Within DFT-r2SCAN, NbFe$_{5}$Al$_{4}$ (P4/mmm, #123) is found to have a DOS at E$_{F}$ of 0.37 per eV per atom.
Ti12MoSn3 (Pmmm) was studied in DFT-r2SCAN, where its DOS at E$_{F}$ equals 0.72 per eV per atom.
Within DFT-r2SCAN, HfCu (P4mm, #99) is found to have a DOS at E$_{F}$ of 0.58 per eV per atom.
orthorhombic MoMgB₄ (Immm) was studied in DFT-r2SCAN, where its DOS at E$_{F}$ equals 0.22 per eV per atom.